Calculations on D019 InNi$_3$ (ferromagnetic) with PBEsol yield a volume per atom of 12.5 Å³ per atom.
With WC, we obtain for Ge3SnC4 (space group Pm) (remark: doubtful: it includes the strain energy of another functional's geometry) an E$_{form}$ of 0.87 eV per atom.